First-principles data

1. RbPdCuF5 in Imma, neutral Pd vacancy, 32-atom cell: HSE density of states N(E) averaged over approximately E_F ± 0.4 eV 0.016 states/eV per atom, total magnetization of the cell 4 μB, largest on-site spin moment 0.870 μB
2. IrNb2Rh in P4/mmm, Ta-for-Nb substitution, 1 in every 16 substituted: GGA-PBEsol density of states N(E) averaged over approximately E_F ± 0.4 eV 0.808 states/eV per atom
3. LaRh6Se8 in R-3, neutral missing Se atom (3-fold site), simulation box of 30 atoms: GGA-PBEsol density of states N(E) averaged over approximately E_F ± 0.4 eV 0.547 states/eV per atom
4. Pd9CuSn2 in P4/mmm, As substituting for Sn, 1 in 4: GGA-PBEsol density of states N(E) averaged over approximately E_F ± 0.4 eV 0.813 states/eV per atom
5. HfNi2Si2 in I4/mmm: r2SCAN-L density of states N(E) averaged over approximately E_F ± 0.4 eV 0.557 states/eV per atom
6. Ni3PtSi5 in P3m1, neutral missing Ni atom (next to 4 Si), simulation box of 36 atoms: r2SCAN-L density of states N(E) averaged over approximately E_F ± 0.4 eV 0.287 states/eV per atom
7. Ge2Si7Sn3 in Cm, neutral missing Sn atom (next to 1 Ge, 1 Si and 2 Sn), simulation box of 36 atoms: HSE density of states N(E) averaged over approximately E_F ± 0.4 eV 0.093 states/eV per atom
8. L1₁-ordered CuPt, Mg-for-Pt substitution, 1 in every 16 substituted: HSE density of states N(E) averaged over approximately E_F ± 0.4 eV 0.357 states/eV per atom
9. SnTi6Zn in Pm-3, neutral interstitial H atom, simulation box of 32 atoms: OFR2 density of states N(E) averaged over approximately E_F ± 0.4 eV 1.305 states/eV per atom
10. Ir5Sn7 in I4mm: HSE12s density of states N(E) averaged over approximately E_F ± 0.4 eV 0.295 states/eV per atom
11. InMg4Pt4Zn3 in P-43m: r2SCAN+D3(BJ)-ATM (remark: doubtful) density of states N(E) averaged over approximately E_F ± 0.4 eV 0.360 states/eV per atom, alloy formation enthalpy from the F-43m parent compounds MgPtIn and MgPtZn 22.34 meV per atom
12. L12 Ni3Sn in Pm-3m, Ag substituting for Sn, 1 in 8: SCAN+rVV10 density of states N(E) averaged over approximately E_F ± 0.4 eV 0.964 states/eV per atom
13. BaNi4O8 in R-3m: GGA-PBEsol density of states N(E) averaged over approximately E_F ± 0.4 eV 0.661 states/eV per atom, spin polarisation of the electronic states near the Fermi level 54.48 %, largest on-site spin moment 0.707 μB
14. ordered SnS1.5Te0.5 in P3m1: GGA-PBEsol density of states N(E) averaged over approximately E_F ± 0.4 eV 0.238 states/eV per atom
15. Sr2Au4ZnAl3 in C222, Ag substituting for Au (site 1 of 3), 1 in 12: GGA-PBEsol density of states N(E) averaged over approximately E_F ± 0.4 eV 0.500 states/eV per atom
16. Ir2Pt2Rh3 in C2/m: DFT-LDA density of states N(E) averaged over approximately E_F ± 0.4 eV 1.355 states/eV per atom
17. MoSiTa in P-62m: r²SCAN density of states N(E) averaged over approximately E_F ± 0.4 eV 0.356 states/eV per atom
18. PSb3Zr5 in P63/mcm, neutral interstitial N atom, simulation box of 36 atoms: GGA-PBEsol density of states N(E) averaged over approximately E_F ± 0.4 eV 0.536 states/eV per atom
19. La3Au2Ag3 in P-62m, neutral Au-on-Ag antisite, 24-atom cell: GGA-PBEsol density of states N(E) averaged over approximately E_F ± 0.4 eV 0.730 states/eV per atom
20. MgLaGa2Al in I-4m2, neutral Al-on-Mg antisite, 25-atom cell: r2SCAN+D4+SOC density of states N(E) averaged over approximately E_F ± 0.4 eV 0.413 states/eV per atom
21. perovskite potassium iron trifluoride: GGA-PBEsol density of states N(E) averaged over approximately E_F ± 0.4 eV 0.641 states/eV per atom, spin polarisation of the electronic states near the Fermi level -99.98 %, largest on-site spin moment 3.518 μB; vs measured: ordered moment 4.4 μB (perovskite, for Fe, neutron diffraction)
22. Y4Ga2O in I4/mmm: HSE density of states N(E) averaged over approximately E_F ± 0.4 eV 0.329 states/eV per atom
23. Fe8MnPdPt2 in Pm, neutral missing Fe atom (site 1 of 5), simulation box of 24 atoms: HSE (remark: not the ground state) density of states N(E) averaged over approximately E_F ± 0.4 eV 0.352 states/eV per atom, spin polarisation of the electronic states near the Fermi level -46.00 %, total magnetization of the cell 56.61 μB, largest on-site spin moment 3.945 μB
24. Hf4Zr3N8 in C2/m, neutral B interstitial, 30-atom cell: GGA-PBEsol density of states N(E) averaged over approximately E_F ± 0.4 eV 0.268 states/eV per atom
25. Mg2Zn3Al in R-3m: GGA-PBEsol density of states N(E) averaged over approximately E_F ± 0.4 eV 0.331 states/eV per atom
26. Au4Cu in I4/mmm: r2SCAN+SOC (remark: doubtful: the k-mesh, or the interpolation on it, may be too coarse) density of states N(E) averaged over approximately E_F ± 0.4 eV 0.259 states/eV per atom
27. FeNi7Pd2 in P2/m: r²SCAN density of states N(E) averaged over approximately E_F ± 0.4 eV 0.995 states/eV per atom, spin polarisation of the electronic states near the Fermi level -70.43 %, largest on-site spin moment 3.157 μB
28. Ga2MoTi3 in P4/mmm, In-for-Ga substitution, 1 in every 8 substituted: GGA-PBEsol density of states N(E) averaged over approximately E_F ± 0.4 eV 0.721 states/eV per atom
29. La2Sc2BiSb in I4mm: SG4 density of states N(E) averaged over approximately E_F ± 0.4 eV 1.373 states/eV per atom
30. Sr4PdZn3 in Pmm2, neutral Zn vacancy (site 1 of 3), 32-atom cell: GGA-PBEsol density of states N(E) averaged over approximately E_F ± 0.4 eV 0.686 states/eV per atom
31. Ag2FeO4Zn in P2/m: r²SCAN density of states N(E) averaged over approximately E_F ± 0.4 eV 0.194 states/eV per atom, spin polarisation of the electronic states near the Fermi level 57.27 %, largest on-site spin moment 3.351 μB
32. antiperovskite Ca3NTl, Na-for-Ca substitution, 1 in every 24 substituted: GGA-PBEsol (remark: doubtful) density of states N(E) averaged over approximately E_F ± 0.4 eV 0.670 states/eV per atom